Computed values

Sr3NiPd8 in R3m was studied in r²SCAN, where its density ρ equals 8.50 g cm⁻³, its formation energy ΔEcp relative to the most competing phases equals 39 meV/atom, its cohesive energy equals 4.06 eV atom⁻¹ and its D(EF) equals 0.58 per eV per atom. hexagonal MnPdGa in P6₃/mmc, #194 was studied in r²SCAN, where its density ρ equals 8.56 g cm⁻³, its formation energy ΔEcp relative to the most competing phases equals -31 meV/atom, its cohesive energy equals 3.90 eV atom⁻¹ and its D(EF) equals 0.31 per eV per atom. triclinic IrSbTe₄ in P1̄, #2 was studied in r²SCAN+rVV10, where its density ρ equals 7.89 g cm⁻³, its formation energy ΔEcp relative to the most competing phases equals 82 meV/atom and its cohesive energy equals 3.56 eV atom⁻¹. triclinic Ag₄ZnS₃ in P1, #1 was studied in r²SCAN+rVV10, where its density ρ equals 6.14 g cm⁻³, its formation energy ΔEcp relative to the most competing phases equals 50 meV/atom and its cohesive energy equals 3.22 eV atom⁻¹. hexagonal MgVMo₃N₆ in P6₃22, #182 was studied in r²SCAN, where its density ρ equals 6.72 g cm⁻³, its formation energy ΔEcp relative to the most competing phases equals 1 meV/atom, its cohesive energy equals 5.60 eV atom⁻¹ and its D(EF) equals 0.08 per eV per atom. Within r²SCAN, alpha-beryllium chloride is found to have a density ρ of 1.87 g cm⁻³, a formation energy ΔEcp relative to the most competing phases of 9 meV/atom and a cohesive energy of 3.77 eV atom⁻¹. In the lab, it shows a density of 1.899 g/cm³ (α' (metastable, orthorhombic body-centred, SiS2 type)). In the lab, BeCl2 (phase not stated) shows a cohesive energy of 245.4 kcal/mol (298 K). Within r²SCAN, orthorhombic cesium strontium iodide (CsSrI₃) in Pnma, #62 is found to have a density ρ of 4.15 g cm⁻³ and a cohesive energy of 3.17 eV atom⁻¹. In experiments on CsSrI3 (Cmcm), the density is 4.25 g/cm³ (single crystal, Eu-doped). Within r²SCAN, cubic Cu₃Be in Fm3̄m, #225 is found to have a density ρ of 7.77 g cm⁻³, a formation energy ΔEcp relative to the most competing phases of 62 meV/atom, a cohesive energy of 3.87 eV atom⁻¹ and a D(EF) of 0.28 per eV per atom. MoRh7 in P-6m2 was studied in r²SCAN, where its density ρ equals 12.19 g cm⁻³, its formation energy ΔEcp relative to the most competing phases equals 63 meV/atom, its cohesive energy equals 5.55 eV atom⁻¹ and its D(EF) equals 1.18 per eV per atom. rhombohedral CrWO₃ in R3̄, #148 was studied in r²SCAN+U, where its density ρ equals 8.76 g cm⁻³ and its formation energy ΔEcp relative to the most competing phases equals 127 meV/atom. Re3FeB4 in P-6m2 was studied in r²SCAN, where its density ρ equals 13.30 g cm⁻³, its cohesive energy equals 6.75 eV atom⁻¹ and its D(EF) equals 0.41 per eV per atom. Within r²SCAN+U+rVV10, orthorhombic CrSn₂O₆ in Pmn2₁, #31 is found to have a density ρ of 6.39 g cm⁻³, a formation energy ΔEcp relative to the most competing phases of 36 meV/atom and a D(EF) of 0.04 per eV per atom. tetragonal strontium iodide (SrI₂) in P4₂/mnm, #136 was studied in r²SCAN, where its density ρ equals 3.84 g cm⁻³, its formation energy ΔEcp relative to the most competing phases equals 20 meV/atom and its cohesive energy equals 3.37 eV atom⁻¹. Measurements on SrI2 (Pbca) find a density of 4.55 g/cm³ and a cohesive energy of 234.3 kcal/mol (298 K). Within r²SCAN+U, monoclinic TiTcO₄ in P2/c, #13 is found to have a density ρ of 5.47 g cm⁻³ and a formation energy ΔEcp relative to the most competing phases of 31 meV/atom. Fe11Si5 in Pm-3m was studied in r²SCAN, where its density ρ equals 7.39 g cm⁻³, its formation energy ΔEcp relative to the most competing phases equals 64 meV/atom, its cohesive energy equals 4.83 eV atom⁻¹ and its D(EF) equals 0.53 per eV per atom. tetragonal IrMoO₅ in I4/mmm, #139 was studied in r²SCAN+rVV10, where its density ρ equals 6.44 g cm⁻³, its formation energy ΔEcp relative to the most competing phases equals 269 meV/atom, its cohesive energy equals 5.33 eV atom⁻¹ and its D(EF) equals 0.12 per eV per atom.